First-principles data

1. orthorhombic SrCaRh (No. 64): DFT (r2SCAN) mean Bader atomic volume of strontium 25.2 Å3, mean Bader atomic volume of calcium 19.2 Å3, mean Bader atomic volume of rhodium 47.2 Å3
2. tetragonal Sc5Ni2Pt (No. 140): DFT (r2SCAN) mean Bader atomic volume of scandium 12.5 Å3, mean Bader atomic volume of nickel 24.0 Å3, mean Bader atomic volume of platinum 39.0 Å3
3. tetragonal MgCu3Al2 (No. 123): DFT (r2SCAN) mean Bader atomic volume of magnesium 5.7 Å3, mean Bader atomic volume of copper 19.9 Å3, mean Bader atomic volume of aluminum 8.1 Å3
4. tetragonal YPd4Au2 (No. 139): DFT (r2SCAN) mean Bader atomic volume of yttrium 15.1 Å3, mean Bader atomic volume of palladium 18.0 Å3, mean Bader atomic volume of gold 18.2 Å3
5. orthorhombic RhZn2 (No. 70): DFT (r2SCAN) mean Bader atomic volume of rhodium 17.3 Å3, mean Bader atomic volume of zinc 11.7 Å3
6. GdPt (Pnma): DFT (r2SCAN) mean Bader atomic volume of gadolinium 17.4 Å3, mean Bader atomic volume of platinum 27.8 Å3
7. monoclinic Sr6Ag3Ge5 (No. 8): DFT (r2SCAN) mean Bader atomic volume of strontium 21.0 Å3, mean Bader atomic volume of silver 27.0 Å3, mean Bader atomic volume of germanium 34.6 Å3
8. C9H8AgN5O3S2 (P21): r2SCAN+rVV10 mean Bader atomic volume of silver 19.9 Å3, mean Bader atomic volume of carbon 9.1 Å3, mean Bader atomic volume of oxygen 15.7 Å3, mean Bader atomic volume of nitrogen 12.2 Å3, mean Bader atomic volume of hydrogen 5.6 Å3, mean Bader atomic volume of sulfur 21.2 Å3
9. orthorhombic Tl2BiSbS4 (No. 74): r2SCAN+rVV10 mean Bader atomic volume of thallium 28.0 Å3, mean Bader atomic volume of bismuth 22.6 Å3, mean Bader atomic volume of antimony 21.3 Å3, mean Bader atomic volume of sulfur 26.7 Å3
10. monoclinic SrIrIn (No. 12): DFT (r2SCAN) mean Bader atomic volume of strontium 19.4 Å3, mean Bader atomic volume of iridium 29.2 Å3, mean Bader atomic volume of indium 26.5 Å3
11. hexagonal Ti4In3 (No. 191): DFT (r2SCAN) mean Bader atomic volume of titanium 15.7 Å3, mean Bader atomic volume of indium 23.6 Å3
12. SrPd3Al2 (P6/mmm): DFT (r2SCAN) mean Bader atomic volume of strontium 18.5 Å3, mean Bader atomic volume of palladium 24.8 Å3, mean Bader atomic volume of aluminum 8.8 Å3